## single Zn adatom on clean InP(110)
r2SCAN+rVV10 results
nearest-neighbor P distance at the saddle point of the minimum-barrier hop: 2.52 Å
vertical distance above the clean surface's outermost atom at the saddle of the minimum-barrier hop: 0.63 Å
atoms-in-molecules (AIM) charge at the saddle point of the minimum-barrier hop: 0.11 e
absolute value of the Hirshfeld-projected spin moment on the adatom, easiest-hop TS: 0.00 μB